Computed values

Formula; Case; Method; Remark; 2D density of Hf(film)···Ta(electrode) close contacts [per nm²]; Shortest Hf(film)–Ta(electrode) distance [Å]; Average Hf–Ta contact length (Hf in the film, Ta in the electrode) [Å]
shorted metal-ferroelectric-metal structure of Pca2_1 Hf0.5Zr0.5O2(001) with Ta-terminated TaN(111) as top and bottom electrodes; 8 cation planes thick, ordered alloy, rock-salt TaN strained to fit the film, abrupt single-domain model, polarization counted from cubic fluorite, with 1/2 O added and 1/2 H added for each outermost cation at its top interface, polarized away from the top interface, at the interface that the polarization points toward; r2SCAN+rVV10; "not checked against measurements; an electrode reconstructed"; 15.1; 2.89; 3.33